First-principles data

compound  space group  system  functional  remark  result
tantala (Ta$_{2}$O$_{5}$)  C2/m  +2.4% uniaxial strain along [001]  GGA-PBEsol  -  hole effective mass (harmonic mean over directions) 1.265 m0; energy relative to the unstrained structure 0.051 meV per atom; longitudinal stress in uniaxial tension (+) or compression (−) 0.217 GPa
C$_{16}$H$_{8}$F$_{4}$I$_{2}$N$_{2}$O$_{2}$  P$\bar{1}$  -  rVV10  -  hole effective mass (harmonic mean over directions) 1.468 m0
Cs3K2AgSb2  R-3m  -1.2% biaxial strain in the (10-10) plane  AM05  doubtful  hole effective mass (harmonic mean over directions) 1.220 m0
Ge1 Hg1 Li2 S2 Se2  #42  biaxially strained by +2% in the (001) plane  SCAN+rVV10  doubtful  hole effective mass (harmonic mean over directions) 0.589 m0
C$_{4}$H$_{2}$N$_{10}$O$_{7}$  Pc  -  SOGGA11  -  hole effective mass (harmonic mean over directions) 3.774 m0
Sr6As3P  Cm  -  r2SCAN meta-GGA  -  hole effective mass (harmonic mean over directions) 0.377 m0
C$_{7}$H$_{8}$N$_{4}$S  P2$_{1}$  -  r2SCAN+D3(BJ)  -  hole effective mass (harmonic mean over directions) 3.598 m0; Hill shear modulus 5.61 GPa; VRH Young's modulus 14.52 GPa; VRH Poisson's ratio 0.295
Mg2Ta2O7  C2/m  -0.5% uniaxial strain along [100]  r2SCAN meta-GGA  -  hole effective mass (harmonic mean over directions) 1.575 m0; median ħω of optical transitions 9.228 eV; energy relative to the unstrained structure 0.166 meV per atom; longitudinal stress in uniaxial tension (+) or compression (−) -0.782 GPa
ferrocene (C$_{10}$H$_{10}$Fe)  P2$_{1}$/c  at 3 GPa  rVV10  doubtful  hole effective mass (harmonic mean over directions) 8.119 m0
AgIn$_{2}$NaSe$_{4}$  I$\bar{4}$2m  -  DFT-LDA  doubtful: the gap is so narrow that the bands may be inverted  hole effective mass (harmonic mean over directions) 0.179 m0
GeMgS$_{3}$  Pnma  -  AM05  -  hole effective mass (harmonic mean over directions) 0.308 m0
AgHgO$_{2}$PS$_{2}$  C2  -  WC  -  hole effective mass (harmonic mean over directions) 0.936 m0